{"formula": "ZrTi2PdSi4", "sg": "Pm, #6", "xc": "DFT (r2SCAN)", "formation energy per atom [eV per atom]": -0.61}
{"formula": "Ni2Pt2AlSi7", "sg": "Fmm2, #42", "xc": "OFR2", "remark": "doubtful: it includes the strain energy of another functional's geometry", "formation energy per atom [eV per atom]": -0.45}
{"formula": "ZrTi4", "sg": "I4/m", "xc": "DFT (r2SCAN)", "formation energy per atom [eV per atom]": 0.08}
{"formula": "scheelite LiYF4", "xc": "DFT (r2SCAN)", "formation energy per atom [eV per atom]": -4.06}
{"formula": "Mg4YCu2", "sg": "R-3m, #166", "xc": "DFT-PBEsol", "formation energy per atom [eV per atom]": -0.08}
{"formula": "TaW2S4Se2", "sg": "Cm, #8", "xc": "DFT (LDA)", "remark": "doubtful: it includes the strain energy of another functional's geometry", "formation energy per atom [eV per atom]": -0.98}
{"formula": "ordered Mg0.75Cd0.25S0.75Se0.25", "sg": "Pmmm, #47", "xc": "DFT-PBEsol", "formation energy per atom [eV per atom]": -1.18}
{"formula": "Pb2CdO2I2", "sg": "C2/m", "xc": "hybrid DFT (HSE06)", "remark": "doubtful: it includes the strain energy of another functional's geometry", "formation energy per atom [eV per atom]": -0.99}
{"formula": "ordered In0.75Ga0.25Te0.25Se0.25S0.5", "sg": "Pm, #6", "xc": "hybrid DFT (HSE06)", "remark": "doubtful: it includes the strain energy of another functional's geometry", "formation energy per atom [eV per atom]": -0.50}
{"formula": "MoCo2", "sg": "Cmcm, #63", "xc": "DFT (r2SCAN)", "remark": "doubtful: it includes the strain energy of another functional's geometry", "formation energy per atom [eV per atom]": 0.21}
{"formula": "PtCuAl4", "sg": "C2/m", "xc": "TM", "remark": "doubtful: it includes the strain energy of another functional's geometry", "formation energy per atom [eV per atom]": -0.40}
{"formula": "Mg3La4Y", "sg": "P4/mmm", "xc": "r2SCAN+SOC", "remark": "doubtful: it includes the strain energy of another functional's geometry", "formation energy per atom [eV per atom]": -0.08}
{"formula": "Sc4SnSe2S", "sg": "Imma", "xc": "PET-MAD-S 1.6 (machine-learned potential)", "formation energy per atom [eV per atom]": -1.57}
{"formula": "Sc4Pd2Ag", "sg": "R-3m, #166", "xc": "DFT (r2SCAN)", "formation energy per atom [eV per atom]": -0.56}
{"formula": "ScAu3O6", "sg": "P-1", "xc": "hybrid DFT (HSE06)", "remark": "doubtful", "formation energy per atom [eV per atom]": -0.93}
{"formula": "HfWTi2O8", "sg": "Cmmm, #65", "xc": "MS-B86bl", "remark": "doubtful: it includes the strain energy of another functional's geometry", "formation energy per atom [eV per atom]": -2.67}